Within HSE06 hybrid DFT, Al2K8O7 (space group P2_1/c, No. 14) is found to have a theoretical band gap of 3.78 eV. Within r2SCAN+rVV10, ordered ZnIn3.75Ga0.25ON4 (space group P1, No. 1) is found to have a volume of 14.5 Å³ per atom. Within r2SCAN+rVV10, ordered GeSb0.25As1.75 (space group Pmc2_1, No. 26) is found to have a net moment of 0.00 μB per atom. Al2CaC2 (space group P-3m1, No. 164) was studied in r2SCAN meta-GGA, where its change of the gap with temperature near 300 K at a fixed lattice, with r2SCAN's phonons equals -0.127 meV/K.